Simulation summary

formula  space group  case  method  remark  p contribution to the site's PAW-sphere spin magnetisation [electrons]
quartz (silica)  P3₂21  Ge_{Si}–Oᵢ, charge +1, spin 1/2, about C1 symmetry, nucleus: O with 1 Si at 1.64 Å and 1 Ge at 1.70 Å, 2.63 Å from the atom with the most spin  hybrid DFT (HSE06)  -  0.021
o-hafnium oxide  Pca2₁  Oᵢ center, charge -1, spin 1/2, about C1 symmetry, nucleus: O with 1 O at 2.00 Å and 4 Hf at 2.07 to 2.88 Å, part of the defect and with the most spin  hybrid DFT (HSE06)  this charge is never the stable one; the electron may be partly the host's own  0.477